DFT results

Ca6Ag5Bi (#71) was studied in r²SCAN, where its imaginary part of the interband dielectric function at 0.5 eV equals 56, its imaginary part of the interband dielectric function at 0.75 eV equals 36, its imaginary part of the interband dielectric function at 1 eV equals 28, its imaginary part of the interband dielectric function at 1.25 eV equals 17, its imaginary part of the interband dielectric function at 1.5 eV equals 13 and its imaginary part of the interband dielectric function at 2 eV equals 12.
W3Al8 (C2/m) was studied in r²SCAN, where its imaginary part of the interband dielectric function at 3 eV equals 21 and its imaginary part of the interband dielectric function at 5 eV equals 16.
Within r²SCAN, ScTiIr (#62) is found to have an imaginary part of the interband dielectric function at 3 eV of 17 and an imaginary part of the interband dielectric function at 5 eV of 11.
Within r²SCAN, ordered ScIn0.5Al0.5 (#123) is found to have an imaginary part of the interband dielectric function at 3 eV of 14 and an imaginary part of the interband dielectric function at 5 eV of 9.9.